First-principles data

According to r2SCAN, PrPd3Sb2 (space group C2/m) has a mean ε2 of the transitions between bands from 800 to 2500 nm of 34.4, a mean absorption of a small sphere in water from 700 to 1350 nm of 6.7 μm² per μm³ and a mean absorption of a small sphere in water from 400 to 700 nm of 18.9 μm² per μm³.

At the r2SCAN level, tetragonal In<sub>2</sub>AlAs<sub>3</sub> (space group I-4m2, No. 119) shows a net magnetic moment of 0.0 μB/atom.

According to Boltzmann equation in r2SCAN+U, orthorhombic Co<sub>2</sub>Ge<sub>3</sub>O<sub>8</sub> (space group Pmn2<sub>1</sub>, No. 31) (temperature: 300) has a mean width of the phonons, as a share of their frequency, at 300 K by the Boltzmann equation in r2SCAN+U of 1.44 % and a share of the lattice thermal conductivity that is tunnelling between modes at 300 K by the Boltzmann equation in r2SCAN+U of 3.74 %.

At the r2SCAN level, tetragonal InS (space group I4/mmm, No. 139) shows a net magnetic moment of 0.0 μB/atom.